When 4-layer GaSe with AbbA CaaC BccB CbbC stacking (bottom-up stacking notation, uppercase anions) is calculated with HSE06-D3(BJ) on r2SCAN+rVV10 geometries (remark: not checked against measurements), the electrostatic potential step Δφ across the slab (vacuum above minus below) is 31.0 mV and the out-of-plane 2D polarization (positive upward) is 0.274 pC/m.

When a parallel bilayer of CdI2-type ZnBr2 on PtSe2 in AbC CaB stacking (stacking listed bottom to top, anions in uppercase, layers strained to a common in-plane lattice constant) is calculated with optB86b-vdW (remark: not checked against measurements), the electrostatic potential step Δφ across the slab (vacuum above minus below) is 107.9 mV.

We ran rev-vdW-DF2 on a HfSe2-supported SnSSe layer (S-Sn-Se bottom to top) in the registry halfway between AbC AcB and AbC BaC (stacking listed bottom to top, anions in uppercase, layers strained to a common in-plane lattice constant) (remark: not checked against measurements; rough, as the gap is nearly or fully closed) and found that its electrostatic potential step Δφ across the slab (vacuum above minus below) is 258.0 mV.

When an antiparallel bilayer of CdI2-type ZnBr2 on GaSe in AbbA CbA stacking (stacking listed bottom to top, anions in uppercase, layers strained to a common in-plane lattice constant) is calculated with HSE06-D3(BJ) on r2SCAN+rVV10 geometries (remark: not checked against measurements), the electrostatic potential step Δφ across the slab (vacuum above minus below) is 78.6 mV.

When an antiparallel bilayer of CdI2-type CaBr2 in AbC AcB stacking (sites lettered from the bottom, anions in capitals) is calculated with r2SCAN+rVV10 (remark: not checked against measurements), the electrostatic potential step Δφ across the slab (vacuum above minus below) is -38.8 mV, the interlayer electrostatic potential difference (top minus bottom, averaged over each layer's atoms) is -37.4 mV and the bottom-to-top interlayer electron transfer Δn is 0.66 ×10¹² cm⁻².

When a bilayer of GaSe-type Ga2SSe (Se-Ga-Ga-S from the bottom) on HfS2 in AbC CaaC stacking (sites lettered from the bottom, anions in capitals, strained to a common lattice) is calculated with rev-vdW-DF2 (remark: not checked against measurements), the electrostatic potential step Δφ across the slab (vacuum above minus below) is -133.9 mV.

When a bilayer of PtSSe (Se-Pt-S from the bottom) on H-MoTe2 in AbA AcB stacking (stacking listed bottom to top, anions in uppercase, layers strained to a common in-plane lattice constant) is calculated with optB86b-vdW (remark: not checked against measurements), the electrostatic potential step Δφ across the slab (vacuum above minus below) is -803.1 mV.

When a bilayer of GaSe-type GaInTe2 (Te-Ga-In-Te from the bottom) in AbbA BccB stacking (bottom-up stacking notation, uppercase anions) is calculated with r2SCAN+rVV10 (remark: not checked against measurements), the electrostatic potential step Δφ across the slab (vacuum above minus below) is -281.1 mV and the bottom-to-top interlayer electron transfer Δn is 1.11 ×10¹² cm⁻².

We ran rev-vdW-DF2 on a bilayer of GaSe-type Ga2SSe (S-Ga-Ga-Se from the bottom) on SnS2 in AbC AccA stacking (stacking listed bottom to top, anions in uppercase, layers strained to a common in-plane lattice constant) (remark: not checked against measurements) and found that its electrostatic potential step Δφ across the slab (vacuum above minus below) is 333.3 mV, its rigid-layer shear mode frequency is 16.5 cm-1 and its rigid-layer breathing mode frequency is 30.3 cm-1.

When PtSSe/PtS2 heterobilayer (top/bottom) in AbC/CaB stacking, upper layer S-Pt-Se bottom to top (stacking listed bottom to top, anions in uppercase, layers strained to a common in-plane lattice constant) is calculated with optB86b-vdW (remark: not checked against measurements), the electrostatic potential step Δφ across the slab (vacuum above minus below) is 703.7 mV.

When 2L PbCl2 (CdI2-type) in antiparallel AbC AcB stacking (bottom-up stacking notation, uppercase anions) is calculated with r2SCAN+rVV10 (remark: not checked against measurements), the electrostatic potential step Δφ across the slab (vacuum above minus below) is -99.8 mV, the interlayer electrostatic potential difference (top minus bottom, averaged over each layer's atoms) is -98.7 mV and the bottom-to-top interlayer electron transfer Δn is 1.87 ×10¹² cm⁻².